Computed values

Calculations on YRh₃P (space group I4mm, tetragonal) with mBEEF yield an average volume per atom of 16.2 Å³/atom.

Calculations on Cd2CuZnO4 (space group P-42m) with DFT-PBEsol yield a calculated VBM–CBM gap of 0.00 eV.

With DFT-r2SCAN, we obtain for RbCN (space group Pmmn) a reciprocal of the direction-averaged inverse hole effective mass of 3.650 m0.

With DFT-HSE06, we obtain for Rb2BeO2 (space group Ibam) a conduction-band effective mass of 0.47 m0.

Calculations on Cs₂Li₂SSe (space group P4mm, tetragonal) with DFT-PBEsol yield an incompressibility of 22 GPa.

With DFT (LDA), we obtain for AlAsSiSe (space group P3m1, trigonal) (remark: doubtful) a conduction-band effective mass of 0.46 m0.

With DFT-r2SCAN, we obtain for Zr₃Ag (space group Pm3̄n, cubic) (in the Zr₃Zn lattice) a resistivity ρ at 300 K of 61.7 μΩ cm.

With r2SCAN+D3(BJ), we obtain for SOCl2 (space group P21/m) (at 4 GPa) a lowest Γ-point phonon frequency excluding acoustic modes (imaginary reported as negative) of 68.17 cm-1.

With DFT-PBEsol, we obtain for SrCu₂Ge (space group R3̄m, rhombohedral) a lowest Γ-point phonon frequency excluding acoustic modes (imaginary reported as negative) of 60.41 cm-1, a phonon resistivity ρph perpendicular to c at T = 300 K of 16.03 μΩ cm, a c-axis electron-phonon resistivity at 300 K of 45.45 μΩ cm, an EPC constant λ of 0.472 and a mean free path of electrons at 300 K of 7.867 nm.

Calculations on Tl₂SeSO₅ (space group P1, triclinic) with DFT (LDA) yield a conduction-band effective mass of 2.09 m0.

Calculations on VMoGe₄ (space group C2/m, monoclinic) with DFT-PBEsol yield a D(E) averaged from about 0.2 eV below to about 0.2 eV above EF of 0.399 states/eV per atom, an isotropic shear modulus μ (Hill approximation) of 128.7 GPa, an isotropic Young's modulus in the Voigt–Reuss–Hill (VRH) scheme of 305.7 GPa, a Drude plasma energy ħω_p averaged over directions of 3.487 eV, a direction-averaged ρλ of 17.23 10⁻¹⁶ Ω m² and a Voigt-Reuss-Hill Poisson ratio ν_VRH of 0.188.

With SG4, we obtain for Ba4Au (space group Pm-3m) a ΔHf of -0.26 eV per atom.

With MS-PBEl, we obtain for BaCa₂P₂ (space group P3̄m1, trigonal) (uniaxially strained by -1.5% along [112̄0]) a strain energy Es of 1.291 meV atom⁻¹ and an applied uniaxial stress (σ > 0 for tension) of -0.838 GPa.

With DFT-r2SCAN, we obtain for SrCaY₂Au₄Zn₄ (space group C2/m, monoclinic) a D(E) averaged from about 0.4 eV below to about 0.4 eV above EF of 0.580 states/eV per atom, an isotropic shear modulus μ (Hill approximation) of 23.79 GPa, an isotropic Young's modulus in the Voigt–Reuss–Hill (VRH) scheme of 63.82 GPa, a maximum phonon frequency at Γ (simulation cell) of 189.0 cm-1, an enthalpy of mixing ΔH_mix from the P3̄m1 end members SrYAu₂Zn₂ and CaYAu₂Zn₂ of 4.605 meV atom⁻¹ and a Voigt-Reuss-Hill Poisson ratio ν_VRH of 0.341.

Calculations on HfTaNbAu (space group I4/mmm) with DFT (LDA) (remark: doubtful: it includes the strain energy of another functional's geometry) yield an enthalpy of mixing ΔH_mix from the P4/mmm end members Ta₂NbAu and Hf₂NbAu of -11.23 meV atom⁻¹.

Calculations on ordered In₀.₂Ga₀.₈P (space group R3m, rhombohedral) (uniaxially strained by -2% along [0001]) with DFT-PBEsol yield a lowest Γ-point phonon frequency excluding acoustic modes (imaginary reported as negative) of 45.91 cm-1.